Computed values

| Crystal | Symmetry | Case | Functional | Remark | Result |
|---|---|---|---|---|---|
| cubic palladium | Fm-3m, cubic | He at a vacancy trap site, He in 12-fold Pd coordination | r²SCAN | run without spin, though r2SCAN would give the crystal moments | He vibrational energy ħω (lowest of three modes, frozen host lattice) 44 meV; ħω_2 of He in the frozen host (ω$_1$ ≤ ω$_2$ ≤ ω$_3$) 44 meV; ħω_max of the three He modes (fixed host) 44 meV |
| tetragonal intermetallic Ru$_2$Al$_3$ | I4/mmm, tetragonal | interstitial helium diffusion, He adjacent to 2 Al at the highest saddle for diffusion parallel to the (001) plane | r²SCAN | - | energy ħω of the lower of the two He modes transverse to the diffusion path (frozen lattice) 48 meV; higher vibrational energy ħω of He perpendicular to the migration path (host atoms fixed) 88 meV |
| orthorhombic rhodium monosilicide | Pnma, orthorhombic | helium at an interstitial site, lowest-energy site, He coordinated by 4 Si and 5 Rh | r²SCAN | - | He vibrational energy ħω (lowest of three modes, frozen host lattice) 74 meV; ħω_2 of He in the frozen host (ω$_1$ ≤ ω$_2$ ≤ ω$_3$) 89 meV; ħω_max of the three He modes (fixed host) 98 meV |
| tetragonal ruthenia | P4$_2$/mnm, tetragonal | interstitial helium diffusion, highest-lying saddle-point configuration for helium migration in the [001] direction, with 4 O and 4 Ru beside the migrating atom | r²SCAN | run without spin, though r2SCAN would give the crystal moments | energy ħω of the lower of the two He modes transverse to the diffusion path (frozen lattice) 107 meV; higher vibrational energy ħω of He perpendicular to the migration path (host atoms fixed) 107 meV |
| cubic cobalt disilicide | Fm-3m, cubic | V_Co–He complex, He with 8 Si and 5 Co neighbors | r²SCAN | - | He vibrational energy ħω (lowest of three modes, frozen host lattice) 80 meV; ħω_2 of He in the frozen host (ω$_1$ ≤ ω$_2$ ≤ ω$_3$) 90 meV; ħω_max of the three He modes (fixed host) 90 meV |
| Mo3Al | Pm-3n | He trapped at a vacancy of Al, He next to 12 Mo | r²SCAN | - | He vibrational energy ħω (lowest of three modes, frozen host lattice) 42 meV; ħω_2 of He in the frozen host (ω$_1$ ≤ ω$_2$ ≤ ω$_3$) 42 meV; ħω_max of the three He modes (fixed host) 42 meV |
| tetragonal tungsten silicide | I4/mmm, tetragonal | interstitial helium diffusion, He adjacent to 2 Si at the highest saddle for diffusion parallel to the (001) plane | r²SCAN | - | energy ħω of the lower of the two He modes transverse to the diffusion path (frozen lattice) 67 meV; higher vibrational energy ħω of He perpendicular to the migration path (host atoms fixed) 107 meV |